r2SCAN ΔSCF on r2SCAN+rVV10 geometries gives a Mo atom (bonded to 6 C) of intact adsorbed Mo(CO)6 on Mo(110) slab with a p(2×1) array of O adatoms in threefold-coordinated hollows (½ monolayer) (adsorbate coverage of 0.89 per nm²) (remark: not checked against measurements; at best metastable, as a reacted form is lower; less sure for a transition metal in a compound) a vacuum-referenced Mo 3d5/2 binding-energy shift from Mo bonded to 6 C in gas-phase molybdenum hexacarbonyl (using the adsorbate-free surface's work function) of -1.83 eV, an initial-state part of the Mo 3d5/2 shift (relative to Mo bonded to 6 C in gaseous hexacarbonylmolybdenum, after adding the adsorbate-free surface's work function) of 0.26 eV and a final-state (screening) part of the Mo 3d5/2 shift (relative to Mo bonded to 6 C in gaseous hexacarbonylmolybdenum, after adding the adsorbate-free surface's work function) of -2.09 eV. detailed balance with unit sticking on r2SCAN+rVV10//rev-vdW-DF2 predicts that RhF$_5$ adsorbed on Si-terminated MnP-type RhSi(011) (axes b < a < c) (remark: the same calculation in rev-vdW-DF2 missed its lab check on binding energies) has a log10 of the desorption rate constant in s⁻¹ at 200 °C of -59.9, a log10 of the desorption rate constant in s⁻¹ at 300 °C of -46.4 and a log10 of the desorption rate constant in s⁻¹ at 400 °C of -36.9. r2SCAN predicts that the hcp Ru(0001) / 7.1 N atoms per nm² / fcc Rh(111) junction (bottom-to-top order, ≤0.3% strain, close-packed directions aligned) (remark: an idealized interface) has a net Bader charge of the N normalized to interface area of -6.4 e/nm². ωB97X-D3(BJ) gives gaseous WCl5(C2H4)⁻ (triplet, anion of: pentachloro(ethylene)tungsten) a shortest centre–ligand W–Cl bond distance of 2.342 Å, a longest W(center)–Cl(ligand) distance of 2.366 Å, a central atom–ligand distance d(W–C) of 2.555 Å, a smallest C2H4-W-Cl angle of 85 degrees, a largest C2H4-W-Cl angle of 180 degrees and a minimum Cl-W-Cl angle of 89 degrees. ωB97M-V//ωB97X-D3(BJ) predicts that the gas-phase reaction Ru(cyclo[CHCHCHCHN])(EtCp) + Si(OH)(OSiH3)3 → Ru(EtCp)(OH) + Si(OSiH3)3(cyclo[NCHCHCHCH]) (second reactant: a molecular model of a lone silanol; surface modeled: silica) (remark: not checked against measurements; the saddle lies below the separated products) has an enthalpy of activation at 298 K (singlet pathway, from separated reactants) of 59.9 kJ mol⁻¹. ωB97X-D3(BJ) predicts that the gas-phase abstraction Ir(EtCp)(cod) + H → Ir(cyclo[CH2CH2CHCHCH2CHCHCH])(EtCp) + H2 (cod: 1,5-cyclooctadiene) has a q$_{Hirshfeld}$(Ir) in product 1 of 0.19 e, a r(H-H) for the newly formed bond in product 2 of 0.76 Å and a Mayer bond order of the newly formed hydrogen–hydrogen bond in the second product of 1.00. transition-state theory on r2SCAN+rVV10 gives bis(tert-butylimido)bis(dimethylamido)molybdenum adsorbed on a full inhibitor layer of acetylacetone (enol) (bound by Hacac + NH2* → C5H7O2* + NH3; 3.4 per nm²), less one molecule per cell, on amorphous Si$_3$N$_4$ with surface densities of 4.3 NH$_2$ and 4.3 NH per nm² (at a gas pressure of 10 Pa, in a 1.16 nm² simulation cell) (remark: not checked against measurements; crowded by its periodic images; one patch of a glass that a learned potential made; the slab has a lower form; with estimated vibrations) a log10 of the equilibrium site occupancy (fraction of sites) by the intact molecule at 250 °C, neglecting reactions of -8.1. r2SCAN ΔSCF on r2SCAN+rVV10 geometries predicts that a surface O atom (bonded to 2 Ti, and to Mo of the adsorbate; 0.2 Å above the adsorbate-free surface's top heavy atom) beside the adsorbed product of the step MoO2Cl2 → MoO2Cl* + Cl* on clean (101)-oriented anatase-type TiO$_2$ surface (adsorbate coverage of 0.86 per nm²) (remark: its lab check passed, but had no case like this; the product may have lower forms) has an O 1s core ionization energy (relative to the vacuum level of the surface with no adsorbate, calibrated using one experimental peak) of 536.70 eV, an O 1s chemical shift referenced to the substrate's own O 1s line of 1.11 eV, an O 1s XPS shift due to initial-state effects, measured from the substrate's own peak of 0.83 eV and a final-state contribution to the O 1s core-level shift relative to the substrate peak of 0.28 eV. transition-state theory on rev-vdW-DF2//r2SCAN+rVV10 gives the reaction [CH3O3S]* + Hf(NMe2)4 → NMe2* + [CH3O3S]Hf(NMe2)3* (Hf(NMe2)4 = tetrakis(dimethylamido)hafnium) at a full inhibitor layer of methanesulfonic acid (bound by MeSO3H → CH3SO3* + ½ H2; 5.7 per nm²) on Ru (0001), bare (at a gas pressure of 10 Pa, in a 1.57 nm² simulation cell) (remark: not checked against measurements; a surface atom is drawn up, over an unknown barrier; from a constrained structure, not a true saddle; includes a rearrangement of the surface; with estimated vibrations) a base-10 logarithm of the unimolecular rate constant from the adsorbed state in s⁻¹ at 250 °C of -40.6. LAK on r2SCAN geometries predicts that an O atom (bonded to 3 Zn; to 4 Zn without the defect; 2.85 Å from the defect) at interstitial H (charge +1; as a hydroxyl; nearest metals Zn at 2.4 Å, Zn at 2.5 Å, Zn at 2.6 Å, Ga at 2.6 Å and In at 2.6 Å) in non-crystalline InGaZnO$_4$ formed by cooling at 270 kelvin per picosecond (remark: such values missed their lab check; a learned potential made the glass) has an oxygen-17 quadrupolar coupling C_Q of 5.19 MHz. r2SCAN-D4//ωB97X-D3(BJ) predicts that the gas-phase dissociative electron attachment e⁻ + InH(NMe3) → In(NMe3) + H⁻ (remark: not checked against measurements) has a reaction threshold energy from thermochemistry at 0 K of 1.87 eV. r2SCAN + T-matrix and Boltzmann transport gives Sn$_{Si}$ in silicon (Si) (defect charge q = 0, n$_{def}$ = 1 × 10^20 cm^-3, T = 300 K, RTA solution) (remark: this method missed its lab check) a ν at 50% cumulative κ$_L$ of 1.7 THz and a Λ$_{ph}$ at 50% cumulative κ$_{ph}$ of 580 nm. RPBE gives BH$_3$ adsorbate on a clean TiN(100) substrate (molecular adsorption, coverage 0.86 nm⁻²) (remark: the same calculation in r2SCAN+rVV10 missed its lab check) an adsorption energy with respect to 1/2 B$_2$H$_6$(g) of -0.84 eV. transition-state theory on optB88-vdW//r2SCAN+rVV10 gives the reaction O-[C3H9Si]* + WCl5 → O-WCl4* + [C3H9Si]Cl at a full inhibitor layer of (dimethylamino)trimethylsilane (bound by SiMe3(NMe2) + H* → SiC3H9* + C2H7N; 2.8 per nm²), less one molecule per cell, on a-SiO$_2$ (4.1 OH/nm²) (at a gas pressure of 10 Pa, in a 1.45 nm² simulation cell) (remark: not checked against measurements; an unconfirmed saddle; one patch of a glass that a learned potential made; the slab has a lower form; with estimated vibrations) a base-10 logarithm of the unimolecular rate constant from the adsorbed state in s⁻¹ at 400 °C of 0.3. r2SCAN+rVV10 predicts that the reaction Si-C + HF → Si-F + H-C of one molecule with one Si-C bond in hydrogenated amorphous SiCN with 39 atomic percent hydrogen (simulated as Si$_{36}$N$_{22}$C$_{28}$H$_{54}$) (3-bond average, typical sites) (remark: barely checked against measurements; the glass is a bond-switching model; probably about 0.2 eV too low, to judge by coupled cluster on molecules) has a reaction barrier measured from the free molecule and the empty glass of 1.68 eV and an E$_{act}$ with respect to the molecule's most favorable state next to the bond of 2.18 eV. r2SCAN+rVV10//rev-vdW-DF2 predicts that the reaction Al(N(CH3)2)2(Cp)* → Al(N(CH3)2)(Cp)* + N(CH3)2* on Al-terminated RuAl(100) (remark: this method puts whole depositions too far uphill) has a reaction energy at infinite separation of the adsorbed species of 0.62 eV. harmonic transition-state theory on optB88-vdW//rev-vdW-DF2 predicts that the dissociation of adsorbed SiN into adsorbed N and Si on the Ni-terminated δ-Ni$_2$Si(100) surface (lattice parameters b < a < c) (remark: the same calculation in rev-vdW-DF2 missed its lab check on barriers; the surface itself rearranges) has a common logarithm of the rate constant of the back reaction in s⁻¹ per site, at 300 °C and unit coverages of 7.7. PBE0-D3(BJ)/SMD//B3LYP-D4 gives the aqueous cleavage of the Si-O bond of Si(OH)3-OSiH3 (a cluster model of SiO2) by HF (2 further explicit waters, etchant at 1 mol/L, associative path) (remark: this method missed its lab check; the change with temperature is unreliable) a per-bond log10 TST rate (rate in s⁻¹) for 1 M etchant at T = 80 °C of 1.9. CCSD(T)//ωB97X-D3(BJ) gives the gas-phase ion-pair formation e⁻ + Rh(CO)2 → Rh(CO)⁻ + CO⁺ + e⁻ (remark: not checked against measurements) a reaction threshold energy from thermochemistry at 0 K of 14.01 eV. RPBE predicts that an As dangling bond (backed by one As, one Ga and one In) near the interface of Al2O3 on As-terminated In0.5Ga0.5As(001) (1.3 Å into the In0.5Ga0.5As from interface 1, the upper As-terminated (001) face of In0.5Ga0.5As against Al2O3, total charge 0, reaction: As-H + HF → As-F + H2) (remark: one path at one site in one model; an end point may not be fully relaxed; not checked against measurements) has an E$_{FS}$ relative to isolated neutral passivated site + HF(g) of 0.55 eV and a reaction energy for infinitely separated reactants and products of -0.09 eV. HISS predicts that an O vacancy near the a-HfO$_2$/monolayer-WSe$_2$ interface (2.5 Å into the amorphous HfO2 from interface 1, total charge +1, reaction: H in the O vacancy → the vacancy + H on a nearby anion) (remark: one path at one site in one model; not checked against measurements) has a ΔE‡ (forward) of 2.40 eV, a backward barrier of 0.35 eV and a reaction energy (negative = exothermic) of 2.05 eV. ωB97M-V//ωB97X-D3(BJ) gives the dissociation of gaseous Ru(CO)$_4$(PH$_3$) into Ru(CO)$_4$ and PH$_3$ (remark: not checked against measurements) a BDE(0 K) of 1.20 eV. HSE06 on r2SCAN geometries gives an O atom (bonded to 1 Ga and 2 Zn at 1.82 to 2.01 Å) in amorphous Ga-Zn oxide (Ga:Zn = 5:1) (defect-free, quenched sample 1) (remark: such values missed their lab check; a learned potential made the glass) an oxygen-17 quadrupolar coupling C_Q of 6.38 MHz. LDA predicts that wurtzite GaN alloyed with Dy at 16.7% of the cation sites (fully relaxed Ga$_{40}$Dy$_8$N$_{48}$ supercell, one special quasi-random structure) (remark: not checked against measurements) has a static dielectric constant perpendicular to c at fixed strain of 10.78 and a static dielectric tensor component ε$_{33}$ at fixed strain of 12.60.